{"compound": "Sn2Ti2ZrS10", "space_group": "C2/m", "system": "2D sheet, 2 monolayers", "method": "DFT (LDA)", "mean electron effective mass [electron masses]": 0.53}
{"compound": "GeO2", "space_group": "Ibam", "method": "DFT-PBEsol", "mean electron effective mass [electron masses]": 0.41}
{"compound": "CaOCl", "space_group": "C2/m", "method": "r2SCAN+D3(BJ)-ATM", "remark": "doubtful", "mean electron effective mass [electron masses]": 1.28}
{"compound": "GaAlTeSe4", "space_group": "I-4", "method": "MS-B86bl", "mean electron effective mass [electron masses]": 0.32}
{"compound": "Al2Ga3As3Sb2", "space_group": "Cm", "method": "r2SCAN+rVV10", "mean electron effective mass [electron masses]": 0.19}
{"compound": "RhLiRb2Br6", "space_group": "P-3m1", "method": "DFT-PBEsol", "mean electron effective mass [electron masses]": 0.99}
{"compound": "GaIn3ScN5", "space_group": "Imm2", "method": "vdW-DF2", "mean electron effective mass [electron masses]": 0.11}
{"compound": "ZnSrBaP2", "space_group": "Cmc21", "method": "DFT (LDA)", "mean electron effective mass [electron masses]": 0.31}
{"compound": "Be2LiNaAs2", "space_group": "P-3m1", "method": "DFT-PBEsol", "mean electron effective mass [electron masses]": 0.37}
{"compound": "HgScRbBr6", "space_group": "P312", "method": "optPBE-vdW", "mean electron effective mass [electron masses]": 0.67}
{"compound": "InK3Br4", "space_group": "I4/mmm", "method": "r2SCAN+D3(BJ)-ATM", "mean electron effective mass [electron masses]": 0.41}
{"compound": "CaZrO3", "space_group": "R-3", "method": "TASK", "mean electron effective mass [electron masses]": 1.85}
{"compound": "Li2TeI6", "space_group": "R-3", "system": "2D sheet, 2 monolayers", "method": "rVV10", "remark": "doubtful", "mean electron effective mass [electron masses]": 1.06}
{"compound": "WSSe", "space_group": "Pnma", "system": "2D sheet, 3 monolayers", "method": "DFT (r2SCAN)", "remark": "doubtful", "mean electron effective mass [electron masses]": 0.58}
{"compound": "La4Hf2TiO12", "space_group": "R-3", "method": "DFT-PBEsol", "remark": "doubtful", "mean electron effective mass [electron masses]": 2.53}
{"compound": "Ge4Se5O3", "space_group": "P1", "method": "vdW-DF-cx", "mean electron effective mass [electron masses]": 0.44}
{"compound": "TlKCl2", "space_group": "R3m", "method": "r2SCAN+SOC", "remark": "doubtful", "mean electron effective mass [electron masses]": 3.62}
{"compound": "SrSiO3", "space_group": "Pna21", "method": "DFT-PBEsol", "mean electron effective mass [electron masses]": 0.49}
{"compound": "Pb4Ir3CoNb4", "space_group": "P-43m", "method": "MS2", "mean electron effective mass [electron masses]": 0.29}
{"compound": "BiSbO4", "space_group": "I41/a", "method": "DFT (r2SCAN)", "mean electron effective mass [electron masses]": 0.72}
{"compound": "RbCsC2O2", "space_group": "Cmcm", "method": "DFT (r2SCAN)", "mean electron effective mass [electron masses]": 0.58}
{"compound": "LaHS2", "space_group": "P21/m", "method": "optB88-vdW", "mean electron effective mass [electron masses]": 1.80}
{"compound": "NaICl2", "space_group": "P63/mmc", "method": "optB86b-vdW", "mean electron effective mass [electron masses]": 0.58}
{"compound": "In2AlPSb2", "space_group": "I-4m2", "method": "DFT-PBEsol", "remark": "doubtful: the gap is so narrow that the bands may be inverted", "mean electron effective mass [electron masses]": 0.03}